DFT results

formula	space group	system	theory	remark	result
reaction Ru(C6H6)(tmm)* + O* → Ru(cyclo[CCHCHCHCHCH])(tmm)* + OH* on Ru(0001)	-	tmm: trimethylenemethane	harmonic transition-state theory on r2SCAN+rVV10//rev-vdW-DF2	the same calculation in rev-vdW-DF2 missed its lab check on barriers	log10 k_fwd (s⁻¹ per site, unit coverages) at 200 °C -3.7; log10 k_fwd (s⁻¹ per site, unit coverages) at 300 °C -0.9; log10 k_fwd (s⁻¹ per site, unit coverages) at 400 °C 1.1; log₁₀(k_−1/s⁻¹), reverse step, per site with θ = 1 for each reacting adsorbate, T = 300 °C -25.3
O_i in a melt-quenched a-InGaZnO4 model, dT/dt = -270 K/ps during the quench	-	charge -2, as an oxide ion, with O bonded to Ga at 1.97 Å, Zn at 2.09 Å, In at 2.19 Å, In at 2.30 Å	r2SCAN	a learned potential made the glass	ω_max of the defect (harmonic, host fixed) 506 cm-1; net Bader charge of that oxygen atom -1.30 e
hydroxylated (-111) face of monoclinic-phase HfO2 bearing 2.3 terminal and 2.3 bridging OH groups per square nanometer	-	F atom (in F5W; bonded to W; F-W 1.84 Å) of the adsorbed product of the step O-H* + WF6 → O-WF5* + HF, coverage = 0.76/nm2	PBEsol ΔSCF on r2SCAN+rVV10 geometries	not checked against measurements; the product may have lower forms	F 1s core-electron binding energy shift (ΔCEBE) relative to F bound to W in an isolated WF6 molecule -3.11 eV
α-cristobalite SiO2(101) with 4.9 single silanols per nm²	-	reaction O-Ru(EtCp)* + H2O → O-Ru(OH)* + EtCpH (co-reactant's ligand exchange; following O-H* + Ru(EtCp)(dmpd) → O-Ru(EtCp)* + Hdmpd; the grafted Ru is bonded to one O and one OH of the surface; dmpd = 2,4-dimethylpentadienyl), 1.63 nm² cell	transition-state theory on ωB97M-V//r2SCAN+rVV10	r2SCAN+rVV10 missed its lab check on barriers; a lower path may exist; a spin crossing wasn't calculated; the products lie above the transition state	log rate (base 10, s⁻¹ per free site) with the gas at 1 Torr as the initial state, at 100 °C -7.1; log rate (base 10, s⁻¹ per free site) with the gas at 1 Torr as the initial state, at 200 °C -5.4; log rate (base 10, s⁻¹ per free site) with the gas at 1 Torr as the initial state, at 300 °C -4.3; log rate (base 10, s⁻¹ per free site) with the gas at 1 Torr as the initial state, at 400 °C -3.5; log10 of the rate constant in s⁻¹ from the adsorbed state at 100 °C -6.5; log10 of the rate constant in s⁻¹ from the adsorbed state at 200 °C -2.7
Si	Fd-3m	recoiling Si atom, bonded to 4 Si, 144-atom cell at 0 K, kicked along [0.78 0.26 1], 25° from pointing at a bonded neighbour, on a line that passes 0.9 Å from the Si atom 3.7 Å ahead, one trajectory after a recoil of 20.6 eV	r2SCAN molecular dynamics	-	PKA displacement magnitude Δr(t = 3.82 fs) 0.45 Å; PKA displacement magnitude Δr(t = 4.81 fs) 0.56 Å; PKA displacement magnitude Δr(t = 8.03 fs) 0.89 Å; PKA displacement magnitude Δr(t = 12.1 fs) 1.19 Å; PKA displacement magnitude Δr(t = 16.85 fs) 1.46 Å; PKA displacement magnitude Δr(t = 24.37 fs) 1.85 Å